{"compound": "SnAs", "space_group": "Pbam", "method": "r2SCANh", "formation energy [eV/atom]": -0.1}